Relaxed structures from a DFT study of interstitial V at the 30° Shockley partial in Si (Fd-3m)

They can include metastable forms and reference structures, such as a clean host or a free molecule. Learned potentials proposed many of the starting structures, and made any amorphous part.

The defect in the dipole's cell (Si576V, charge +3, net moment 2.4 μB), relaxed in r2SCAN:
577
Lattice="20.5541 -18.8822 0.9265 19.5229 18.8822 -0.7957 0 0 15.3992" pbc="T T T"
Si 11.993 9.028 -0.318
Si 27.57 9.83 -0.266
Si 16.496 5.888 -0.151
Si 25.386 6.675 -0.179
Si 25.365 9.027 -0.183
Si 14.232 9.808 -0.202
Si 14.26 12.175 -0.18
Si 16.548 3.532 -0.084
Si 23.17 5.91 -0.128
Si 18.72 6.669 -0.124
Si 18.705 9.026 -0.138
Si 20.928 9.809 -0.136
Si 20.94 12.166 -0.106
Si 16.501 12.951 -0.116
Si 23.159 12.952 -0.134
Si 23.196 15.308 -0.065
Si 20.991 2.731 -0.049
Si 16.562 15.31 -0.039
Si 18.803 16.105 -0.018
Si 12.377 -0.412 0.14
Si 18.906 -0.404 0.081
Si 14.55 0.388 0.067
Si 21.111 0.38 0.051
Si 25.756 -2.758 0.245
Si 12.423 -2.779 0.265
Si 28.094 -6.664 0.4
Si 10.291 -6.034 0.435
Si 10.284 -3.725 0.435
Si 30.335 -3.444 0.445
Si 30.326 -5.837 0.506
Si 8.05 -6.721 0.555
Si 5.879 -2.77 0.668
Si 32.605 -2.721 0.831
Si 5.955 -0.39 0.846
Si 3.789 0.411 0.941
Si 39.554 -0.41 1.07
Si 37.362 0.395 1.125
Si 4.068 2.765 1.166
Si 6.335 3.531 1.243
Si 32.829 -0.383 1.284
Si 6.38 5.895 1.321
Si 33.136 3.608 1.434
Si 33.141 5.947 1.481
Si 8.628 6.647 1.519
Si 30.93 2.861 1.634
Si 28.704 6.719 1.604
Si 28.687 9.06 1.631
Si 10.877 9.839 1.58
Si 9.186 -0.623 1.714
Si 10.949 2.694 1.68
Si 13.134 5.88 1.68
Si 26.5 5.911 1.746
Si 15.356 9.03 1.737
Si 24.253 9.806 1.748
Si 24.301 2.767 1.772
Si 13.172 3.517 1.762
Si 26.553 3.553 1.778
Si 19.836 5.885 1.812
Si 15.364 6.668 1.759
Si 22.05 6.672 1.798
Si 22.037 9.026 1.788
Si 17.587 9.81 1.783
Si 17.607 12.17 1.812
Si 24.255 12.155 1.774
Si 19.836 12.954 1.827
Si 28.839 -0.381 1.925
Si 24.461 0.351 1.896
Si 17.673 2.741 1.866
Si 19.89 3.531 1.869
Si 19.89 15.311 1.902
Si 22.114 16.108 1.881
Si 15.591 -0.403 2.041
Si 22.246 -0.411 1.978
Si 11.246 0.369 2.037
Si 17.796 0.388 2.001
Si 17.969 -16.119 2.102
Si 20.194 -15.322 2.081
Si 20.172 -3.541 2.111
Si 15.724 -2.757 2.128
Si 22.392 -2.765 2.11
Si 20.244 -12.964 2.156
Si 15.83 -12.159 2.208
Si 22.474 -12.181 2.171
Si 15.826 -9.809 2.233
Si 22.49 -9.821 2.199
Si 18.043 -9.029 2.196
Si 24.723 -9.045 2.246
Si 18.016 -6.676 2.181
Si 24.711 -6.682 2.221
Si 13.572 -5.908 2.244
Si 20.235 -5.896 2.17
Si 13.525 -3.554 2.192
Si 26.918 -3.54 2.2
Si 11.391 -9.066 2.35
Si 26.944 -5.904 2.3
Si 9.171 -2.882 2.326
Si 29.135 -2.708 2.307
Si 30.899 0.608 2.265
Si 29.203 -9.854 2.402
Si 11.375 -6.727 2.372
Si 31.454 -6.661 2.463
Si 6.944 -5.953 2.498
Si 6.962 -3.614 2.545
Si 33.702 -5.909 2.662
Si 33.749 -3.546 2.74
Si 7.258 0.368 2.696
Si 36.016 -2.777 2.818
Si 2.72 -0.406 2.859
Si 0.527 0.398 2.914
Si 36.292 -0.424 3.043
Si 34.126 0.379 3.138
Si 7.479 2.707 3.151
Si 34.207 2.759 3.314
Si 32.046 6.725 3.428
Si 9.749 3.434 3.537
Si 29.889 3.759 3.537
Si 9.754 5.825 3.478
Si 29.796 6.061 3.547
Si 11.993 9.029 3.533
Si 11.988 6.649 3.579
Si 27.587 9.817 3.585
Si 14.313 2.735 3.728
Si 27.769 2.81 3.728
Si 16.489 5.884 3.7
Si 23.189 5.906 3.718
Si 18.714 6.669 3.727
Si 25.395 6.694 3.672
Si 18.704 9.027 3.71
Si 25.37 9.043 3.665
Si 14.231 9.812 3.651
Si 20.927 9.811 3.714
Si 14.254 12.181 3.676
Si 20.946 12.169 3.742
Si 16.495 12.952 3.74
Si 23.167 12.954 3.714
Si 27.727 0.392 3.84
V 25.472 1.965 3.803
Si 21.012 2.728 3.805
Si 16.538 3.526 3.768
Si 23.21 3.55 3.779
Si 16.551 15.312 3.82
Si 23.218 15.312 3.78
Si 18.789 16.105 3.839
Si 25.525 -0.503 3.899
Si 18.941 -0.403 3.919
Si 14.436 0.385 3.949
Si 21.145 0.381 3.898
Si 21.28 -16.117 4.001
Si 16.89 -15.317 4.049
Si 23.521 -15.323 4.023
Si 19.054 -2.756 4.027
Si 12.224 -0.429 4.047
Si 16.923 -12.96 4.117
Si 23.58 -12.963 4.099
Si 19.142 -12.175 4.089
Si 19.149 -9.817 4.118
Si 21.373 -9.038 4.121
Si 21.35 -6.68 4.105
Si 16.906 -5.895 4.107
Si 23.579 -5.911 4.133
Si 23.507 -3.551 4.065
Si 16.845 -3.543 4.053
Si 12.416 -2.775 4.123
Si 25.757 -2.835 4.114
Si 25.821 -12.189 4.163
Si 12.515 -9.827 4.247
Si 25.847 -9.822 4.184
Si 14.721 -9.028 4.167
Si 14.695 -6.679 4.158
Si 28.087 -9.045 4.3
Si 28.098 -6.666 4.252
Si 10.248 -5.913 4.292
Si 10.225 -3.552 4.299
Si 30.353 -3.458 4.292
Si 8.048 -6.719 4.406
Si 30.335 -5.847 4.351
Si 5.92 -2.789 4.51
Si 6.135 -0.428 4.633
Si 32.636 -2.74 4.662
Si 3.927 0.393 4.744
Si 30.937 0.602 4.719
Si 32.99 -0.412 5.036
Si 39.495 -0.41 4.959
Si 37.3 0.394 5.027
Si 4.087 2.756 5.005
Si 6.349 3.52 5.077
Si 6.388 5.888 5.162
Si 33.145 3.61 5.259
Si 33.145 5.949 5.332
Si 30.945 2.849 5.394
Si 8.633 6.645 5.365
Si 10.876 9.84 5.431
Si 10.921 2.681 5.545
Si 13.125 5.869 5.534
Si 28.706 6.73 5.517
Si 28.69 9.068 5.508
Si 13.157 3.502 5.617
Si 26.5 5.925 5.593
Si 15.358 6.661 5.609
Si 22.054 6.668 5.645
Si 15.354 9.024 5.585
Si 22.037 9.023 5.633
Si 17.587 9.805 5.632
Si 24.252 9.803 5.601
Si 24.251 12.152 5.629
Si 28.992 -0.366 5.713
Si 17.677 2.742 5.708
Si 19.891 3.533 5.716
Si 26.57 3.572 5.68
Si 19.838 5.886 5.656
Si 17.611 12.165 5.659
Si 19.84 12.952 5.674
Si 19.898 15.31 5.745
Si 22.124 16.108 5.721
Si 15.626 -0.403 5.847
Si 22.233 -0.403 5.848
Si 17.822 0.39 5.826
Si 24.438 0.381 5.843
Si 24.301 2.792 5.8
Si 20.186 -15.321 5.938
Si 17.959 -16.12 5.962
Si 20.24 -12.963 6.009
Si 22.47 -12.177 6.024
Si 18.044 -9.028 6.048
Si 18.016 -6.674 6.036
Si 20.235 -5.894 6.025
Si 13.532 -3.557 6.041
Si 20.172 -3.537 5.966
Si 15.73 -2.757 5.97
Si 22.393 -2.758 5.977
Si 11.09 0.35 5.987
Si 15.833 -12.157 6.055
Si 15.827 -9.807 6.084
Si 22.49 -9.817 6.051
Si 24.724 -9.04 6.097
Si 24.716 -6.676 6.075
Si 13.579 -5.909 6.087
Si 26.934 -3.533 6.088
Si 29.164 -2.703 6.141
Si 11.394 -9.066 6.177
Si 11.38 -6.729 6.173
Si 26.954 -5.9 6.151
Si 29.204 -9.855 6.252
Si 31.449 -6.66 6.318
Si 9.145 -2.872 6.304
Si 6.938 -5.955 6.353
Si 6.944 -3.618 6.424
Si 33.694 -5.902 6.521
Si 33.735 -3.535 6.608
Si 7.092 0.397 6.648
Si 35.996 -2.768 6.678
Si 2.782 -0.405 6.655
Si 0.587 0.398 6.724
Si 36.157 -0.405 6.938
Si 9.142 -0.62 6.958
Si 33.948 0.417 7.05
Si 7.45 2.725 7.022
Si 34.164 2.778 7.174
Si 9.746 5.83 7.332
Si 32.038 6.718 7.277
Si 9.733 3.443 7.393
Si 29.858 3.552 7.39
Si 29.838 5.911 7.395
Si 11.984 6.649 7.43
Si 11.993 9.028 7.382
Si 27.571 9.831 7.438
Si 16.496 5.889 7.548
Si 25.387 6.679 7.534
Si 25.366 9.029 7.515
Si 14.232 9.808 7.498
Si 14.26 12.175 7.52
Si 14.328 2.736 7.574
Si 27.675 2.752 7.588
Si 16.548 3.533 7.615
Si 23.171 5.913 7.577
Si 18.721 6.67 7.577
Si 18.705 9.027 7.561
Si 20.928 9.808 7.564
Si 20.941 12.166 7.593
Si 16.501 12.951 7.584
Si 23.159 12.952 7.567
Si 23.196 15.308 7.635
Si 25.658 -0.4 7.733
Si 27.865 0.412 7.65
Si 20.992 2.733 7.656
Si 23.184 3.563 7.703
Si 16.562 15.31 7.661
Si 18.803 16.105 7.682
Si 21.293 -16.117 7.844
Si 12.377 -0.411 7.84
Si 18.91 -0.403 7.779
Si 14.55 0.389 7.768
Si 21.117 0.382 7.765
Si 16.867 -15.32 7.903
Si 23.532 -15.325 7.863
Si 23.585 -12.965 7.943
Si 19.136 -12.177 7.941
Si 16.838 -3.54 7.905
Si 23.532 -3.541 7.917
Si 19.047 -2.755 7.881
Si 16.914 -12.962 7.969
Si 25.827 -12.195 8.007
Si 19.149 -9.819 7.969
Si 25.848 -9.826 8.032
Si 14.713 -9.034 8.019
Si 21.374 -9.037 7.972
Si 14.684 -6.684 8.01
Si 21.356 -6.678 7.955
Si 16.896 -5.894 7.959
Si 23.583 -5.9 7.983
Si 12.423 -2.778 7.965
Si 25.757 -2.755 7.955
Si 12.498 -9.818 8.098
Si 28.095 -6.668 8.108
Si 10.291 -6.033 8.136
Si 10.284 -3.725 8.135
Si 28.087 -9.047 8.15
Si 30.328 -5.841 8.205
Si 30.337 -3.45 8.152
Si 8.05 -6.72 8.255
Si 5.879 -2.77 8.368
Si 32.606 -2.72 8.533
Si 5.955 -0.39 8.545
Si 3.789 0.411 8.641
Si 39.555 -0.41 8.768
Si 37.363 0.395 8.824
Si 4.068 2.765 8.865
Si 6.335 3.531 8.943
Si 32.828 -0.381 8.987
Si 6.38 5.895 9.021
Si 33.121 3.608 9.137
Si 33.14 5.946 9.185
Si 8.628 6.647 9.22
Si 28.707 6.724 9.314
Si 28.693 9.061 9.333
Si 10.877 9.838 9.279
Si 9.187 -0.623 9.414
Si 10.949 2.694 9.379
Si 30.913 2.871 9.36
Si 13.134 5.88 9.38
Si 26.512 5.903 9.443
Si 15.356 9.03 9.436
Si 13.172 3.517 9.461
Si 26.552 3.552 9.504
Si 19.838 5.885 9.511
Si 15.365 6.668 9.458
Si 22.052 6.674 9.508
Si 22.038 9.027 9.487
Si 17.587 9.81 9.483
Si 24.255 9.803 9.451
Si 17.607 12.169 9.512
Si 24.256 12.153 9.474
Si 19.836 12.953 9.526
Si 24.476 0.383 9.634
Si 17.672 2.741 9.563
Si 24.363 2.736 9.574
Si 19.886 3.53 9.576
Si 19.89 15.311 9.602
Si 22.114 16.107 9.581
Si 15.595 -0.402 9.74
Si 22.272 -0.408 9.677
Si 28.843 -0.387 9.656
Si 11.246 0.369 9.737
Si 17.801 0.389 9.703
Si 17.968 -16.119 9.802
Si 20.193 -15.322 9.781
Si 20.176 -3.541 9.813
Si 15.726 -2.756 9.828
Si 22.394 -2.76 9.819
Si 20.244 -12.964 9.856
Si 15.828 -12.159 9.909
Si 22.473 -12.181 9.87
Si 15.826 -9.81 9.933
Si 22.49 -9.821 9.899
Si 18.042 -9.03 9.896
Si 24.722 -9.044 9.945
Si 18.017 -6.676 9.881
Si 24.711 -6.682 9.923
Si 13.574 -5.906 9.944
Si 20.234 -5.896 9.871
Si 13.526 -3.553 9.892
Si 26.908 -3.532 9.921
Si 26.942 -5.896 10.001
Si 9.171 -2.882 10.026
Si 29.132 -2.712 10.006
Si 30.901 0.612 9.965
Si 29.204 -9.854 10.104
Si 11.393 -9.063 10.051
Si 11.378 -6.725 10.072
Si 31.454 -6.662 10.164
Si 6.944 -5.953 10.198
Si 6.963 -3.614 10.245
Si 33.702 -5.909 10.362
Si 33.75 -3.545 10.441
Si 7.258 0.368 10.395
Si 36.016 -2.776 10.518
Si 2.719 -0.406 10.558
Si 0.527 0.398 10.614
Si 36.295 -0.423 10.742
Si 34.131 0.379 10.836
Si 7.48 2.707 10.851
Si 34.203 2.76 11.014
Si 32.035 6.718 11.128
Si 9.75 3.434 11.236
Si 29.799 3.72 11.248
Si 9.754 5.825 11.178
Si 29.795 6.027 11.248
Si 11.993 9.03 11.233
Si 11.988 6.649 11.279
Si 27.586 9.815 11.285
Si 14.313 2.735 11.428
Si 27.664 2.766 11.424
Si 16.49 5.884 11.399
Si 23.185 5.888 11.422
Si 18.715 6.668 11.427
Si 25.395 6.68 11.374
Si 18.704 9.026 11.41
Si 25.372 9.03 11.365
Si 14.231 9.812 11.35
Si 20.927 9.812 11.414
Si 14.254 12.181 11.375
Si 20.946 12.169 11.441
Si 16.495 12.952 11.44
Si 23.168 12.952 11.414
Si 27.7 0.399 11.542
Si 21.022 2.737 11.502
Si 16.538 3.526 11.467
Si 23.226 3.534 11.478
Si 16.551 15.312 11.52
Si 23.219 15.311 11.479
Si 18.789 16.105 11.538
Si 18.953 -0.401 11.618
Si 25.532 -0.408 11.605
Si 14.439 0.385 11.648
Si 21.157 0.385 11.596
Si 21.28 -16.117 11.7
Si 16.886 -15.317 11.748
Si 23.521 -15.322 11.722
Si 19.055 -2.755 11.727
Si 12.225 -0.429 11.746
Si 16.922 -12.961 11.816
Si 23.58 -12.963 11.799
Si 19.141 -12.176 11.789
Si 19.149 -9.818 11.818
Si 21.372 -9.038 11.821
Si 21.352 -6.681 11.805
Si 16.905 -5.896 11.807
Si 23.577 -5.905 11.832
Si 16.847 -3.543 11.752
Si 23.526 -3.548 11.764
Si 12.416 -2.775 11.822
Si 25.745 -2.754 11.804
Si 25.821 -12.189 11.862
Si 12.513 -9.833 11.947
Si 25.847 -9.821 11.884
Si 14.718 -9.03 11.867
Si 14.694 -6.681 11.857
Si 28.086 -9.042 12
Si 28.096 -6.663 11.951
Si 10.248 -5.913 11.992
Si 10.225 -3.552 11.998
Si 30.352 -3.459 11.99
Si 8.048 -6.721 12.106
Si 30.334 -5.846 12.05
Si 5.92 -2.789 12.21
Si 6.135 -0.428 12.333
Si 32.634 -2.738 12.361
Si 3.926 0.393 12.444
Si 30.946 0.608 12.419
Si 32.993 -0.411 12.732
Si 39.496 -0.41 12.659
Si 37.301 0.394 12.727
Si 4.087 2.756 12.705
Si 6.349 3.521 12.776
Si 6.388 5.888 12.861
Si 33.139 3.612 12.959
Si 33.146 5.948 13.028
Si 30.938 2.86 13.075
Si 8.633 6.646 13.064
Si 10.876 9.841 13.131
Si 10.922 2.681 13.245
Si 13.125 5.869 13.234
Si 28.703 6.727 13.208
Si 28.692 9.063 13.206
Si 13.158 3.502 13.317
Si 26.546 3.553 13.344
Si 26.507 5.904 13.295
Si 15.358 6.66 13.309
Si 22.054 6.671 13.338
Si 15.355 9.024 13.285
Si 22.037 9.025 13.334
Si 17.587 9.805 13.332
Si 24.253 9.799 13.298
Si 24.252 12.149 13.329
Si 28.999 -0.369 13.383
Si 17.675 2.742 13.408
Si 24.357 2.735 13.395
Si 19.888 3.53 13.407
Si 19.839 5.885 13.357
Si 17.612 12.165 13.359
Si 19.84 12.952 13.374
Si 19.898 15.31 13.445
Si 22.124 16.108 13.421
Si 15.629 -0.403 13.546
Si 17.825 0.39 13.522
Si 24.438 0.383 13.52
Si 20.186 -15.321 13.637
Si 22.244 -0.411 13.55
Si 17.96 -16.12 13.659
Si 20.24 -12.963 13.708
Si 22.47 -12.177 13.723
Si 22.49 -9.817 13.749
Si 18.042 -9.03 13.747
Si 18.014 -6.676 13.735
Si 20.232 -5.897 13.723
Si 13.533 -3.557 13.74
Si 20.172 -3.543 13.664
Si 15.73 -2.757 13.669
Si 22.388 -2.763 13.667
Si 11.091 0.35 13.686
Si 15.832 -12.157 13.754
Si 15.827 -9.808 13.783
Si 24.724 -9.038 13.796
Si 24.718 -6.675 13.77
Si 13.579 -5.91 13.786
Si 26.952 -5.886 13.847
Si 26.924 -3.518 13.759
Si 29.159 -2.697 13.836
Si 11.393 -9.066 13.875
Si 11.381 -6.729 13.872
Si 29.204 -9.854 13.951
Si 31.448 -6.658 14.018
Si 9.145 -2.872 14.004
Si 6.938 -5.956 14.052
Si 6.945 -3.619 14.124
Si 33.693 -5.902 14.221
Si 33.735 -3.534 14.305
Si 7.092 0.397 14.347
Si 35.996 -2.768 14.378
Si 2.782 -0.405 14.356
Si 0.587 0.398 14.425
Si 36.158 -0.406 14.638
Si 9.143 -0.62 14.658
Si 33.95 0.417 14.746
Si 7.45 2.725 14.721
Si 34.169 2.777 14.866
Si 9.746 5.83 15.031
Si 32.038 6.717 14.974
Si 9.733 3.443 15.093
Si 29.857 3.55 15.079
Si 29.837 5.909 15.085
Si 11.984 6.649 15.129
Si 27.862 0.41 15.318
Si 14.329 2.735 15.275
Si 27.67 2.749 15.255
Si 23.182 3.557 15.262
Si 25.657 -0.408 15.401
Si 21.293 -16.117 15.543
Si 16.87 -15.32 15.602
Si 23.532 -15.325 15.562
Si 23.585 -12.965 15.642
Si 19.137 -12.177 15.64
Si 16.837 -3.541 15.604
Si 23.53 -3.543 15.607
Si 19.046 -2.757 15.576
Si 16.915 -12.962 15.667
Si 25.827 -12.195 15.707
Si 19.149 -9.819 15.668
Si 25.848 -9.826 15.731
Si 14.712 -9.035 15.718
Si 21.374 -9.037 15.671
Si 14.683 -6.685 15.71
Si 21.356 -6.679 15.653
Si 16.895 -5.896 15.658
Si 23.583 -5.901 15.679
Si 12.497 -9.819 15.796
Si 28.087 -9.045 15.849
